| Compound | Space group | System | Functional | Remark | Result |
|---|---|---|---|---|---|
| Ca2MnGaO5 | Cm | P substituting for O (next to 1 Ga), 1 in 20 | r2SCAN | - | mean density of states in a window of roughly ±0.4 eV centred on E_F 0.073 states/eV per atom; spin polarization around the Fermi energy 97.82 %; net μ_spin per cell 15 Bohr magnetons; maximum local spin moment 3.526 Bohr magnetons |
| Au2GaLaSi | P4/nmm | neutral Ga on the La site, 40 atoms per supercell, pure elements as reference | HSE06 | doubtful: it includes the strain energy of another functional's geometry | energy of formation 4.55 eV |
| CrFe3Ta2 | R-3m | - | SevenNet-l3i5 (machine-learned potential) | - | cell volume per atom 13.1 Å³ per atom |
| Cr7Se8 | C2/m | - | r2SCAN | - | mean density of states in a window of roughly ±0.4 eV centred on E_F 0.475 states/eV per atom; spin polarization around the Fermi energy 9.33 %; maximum local spin moment 3.511 Bohr magnetons |
| Y4Se3O2 | C2/m | - | LDA | - | mean density of states in a window of roughly ±0.4 eV centred on E_F 0.332 states/eV per atom |
| IrPTe | P213 | - | HSE06 | - | cell volume per atom 18.2 Å³ per atom |
| Bi2La3Te | P-3m1 | (11-20) face, thickness t = 9.2 Å | PBEsol | - | mean density of states in a window of roughly ±0.2 eV centred on E_F 0.475 states/eV per atom |
| Hf2RhV3 | R-3m | - | r2SCAN | - | a 5.131 angstrom; c 12.72 angstrom |
| Au4Mg4Pd5 | P-1 | In substituting for Pd (next to 3 Au, 5 Mg and 4 Pd), substitution level 1/10 | HSE06 | - | mean density of states in a window of roughly ±0.4 eV centred on E_F 0.260 states/eV per atom |
| Nb2MoRu | P4/mmm | neutral Ru-on-Mo antisite, 32-atom cell, from the pure elements | HSE06 | doubtful: it includes the strain energy of another functional's geometry | energy of formation -0.17 eV |
| BaPd6Si4 | P-6m2 | neutral Si on the Pd site (11-fold site), 33 atoms per supercell, pure elements as reference | HSE06 | doubtful: it includes the strain energy of another functional's geometry | energy of formation 2.50 eV |
| Au2CuTa | P4/mmm | - | PBEsol | - | ΔE_f -0.08 eV per atom |
| L10 IrV | P4/mmm | (101) face, thickness t = 8.7 Å | r2SCAN | - | mean density of states in a window of roughly ±0.2 eV centred on E_F 0.796 states/eV per atom |
| Ge3Mo5Si3Ti5 | Cm | neutral Mo on the Ti site (next to 3 Ge, 1 Mo and 2 Si), 32 atoms per supercell, pure elements as reference | LDA | doubtful: it includes the strain energy of another functional's geometry | energy of formation 1.34 eV |
| ordered AgGaS0.5Te1.5 | C2 | neutral S on the Te site (site 1 of 2), 32 atoms per supercell, pure elements as reference | PBEsol | - | energy of formation -0.30 eV |
| Rb3Li2I5 | Immm | (010) surface, 9.1 Å film | HSE06 | - | electron affinity 1.79 eV |
| Sc6Sn2N | Fm-3m | - | PET-MAD-S 1.6 (machine-learned potential) | - | cell volume per atom 20.0 Å³ per atom |
| BaYZn2Ge2 | P63/mmc | neutral Ba-on-Y antisite, 36-atom cell | HSE06 | - | mean density of states in a window of roughly ±0.4 eV centred on E_F 0.441 states/eV per atom |
| ordered In0.4Ga0.6As0.4Sb0.6 | Imm2 | - | PBEsol | - | softest optical mode frequency at q = 0 (negative if unstable) 34.73 cm^-1 |
| PtSc6Te2 | P-62m | (10-10) face, thickness t = 6.7 Å | r2SCAN+SOC | - | computed bandgap 0.00 eV |
| AcCoIrO6 | P312 | neutral Ac interstitial, calculated in a cell of 27 atoms | r2SCAN | doubtful: the average over energy may be far from the value at the Fermi level itself, and can even change the other way | mean density of states in a window of roughly ±0.4 eV centred on E_F 0.334 states/eV per atom |
| OsRu3Ta12 | I4/mmm | - | optB86b-vdW | - | cell volume per atom 16.8 Å³ per atom |
| Y4CS2 | Cmmm | - | PET-OMAD-S (machine-learned potential) | - | cell volume per atom 22.0 Å³ per atom |
| CuNiAl12 | R-3 | - | PBEsol | - | reflectance at 589 nm 79.04 %; index of refraction at 589 nm 2.655; extinction coefficient k at 589 nm 6.108; index of refraction at 193 nm 0.334; extinction coefficient k at 193 nm 2.303 |